{"formula": "monoclinic Hf₂Ti₄In₃", "sg": "C2/m", "case": "(100) facet, 6.9 Å thick film", "xc": "r²SCAN", "nearest-neighbor distance averaged over all atoms [Å]": 2.873, "distance between the top and bottom atomic planes of the slab [Å]": 5.298, "separation of the closest pair of atoms [Å]": 2.801}
{"formula": "trigonal molybdenum mononitride (MoN)", "sg": "P3m1", "case": "Sn at the Mo position, site fraction 1/18", "xc": "PET-OMat-S (machine-learned potential)", "energy of substitution [eV]": 3.7}
{"formula": "V2MnGeN", "sg": "I4/mcm", "xc": "SevenNet-0 (machine-learned potential)", "remark": "doubtful: it relaxed to a cell whose proportions differ from the given one's by over 8%", "enthalpy of formation [eV/atom]": -0.6}
{"formula": "tetragonal CdZn₂SSe₂", "sg": "I-4m2", "case": "Bi at the Se position, site fraction 1/10", "xc": "r²SCAN", "cell spin magnetic moment [μB]": 1, "largest atomic spin magnetic moment [μB]": 0.236}